DFT results

Crystal & Symmetry & Theory & Result \\
\hline
Ba5Os3O15Cl & P63cm & HSE06 hybrid DFT & sizes of the largest moments within atomic spheres (Os) 0.36 μB \\
ordered Hg$_{0.5}$Cd$_{0.5}$Se & R3m, no. 160 & r2SCAN+rVV10 & nearest neighbours (Cd–Se) 2.64 Å; nearest neighbours (Hg–Se) 2.66 Å \\
ordered IrGe$_{0.5}$Si$_{0.5}$ & Pmn2$_1$, no. 31 & r2SCAN meta-GGA & nearest neighbours (Ir–Si) 2.42 Å; nearest neighbours (Ir–Ge) 2.46 Å \\
Nb6VW2 & C2/m & r2SCAN meta-GGA & volume 16.9 Å³/atom \\
H$_7$LiMg$_2$Os & P6$_3$/mmc, no. 194 & r2SCAN meta-GGA & mean Bader basin volume (Li) 3.8 Å³; mean Bader basin volume (Mg) 5.7 Å³; mean Bader basin volume (Os) 20.4 Å³; mean Bader basin volume (H) 9.4 Å³ \\
AgIn$_3$IrPdY$_3$ & P$\bar{6}$, no. 174 & r2SCAN meta-GGA & absorption of a small sphere in water (400 to 700 nm) 16 μm²/μm³; absorption of a small sphere in water (700 to 1350 nm) 5.4 μm²/μm³ \\
Sr2TlN & Cmcm & r2SCAN+rVV10 & permittivity at 633 nm (ε1) 1.6; permittivity at 633 nm (ε2) 6.9 \\
quadruple perovskite Cu$_3$O$_{12}$Ru$_4$Sr & - & r2SCAN meta-GGA & plasma frequency 2.25 eV; rms Fermi velocity 2.48 ×10⁵ m/s; resistivity times mean free path 26.3 ×10⁻¹⁶ Ω m²; spin polarisation of current -100 % \\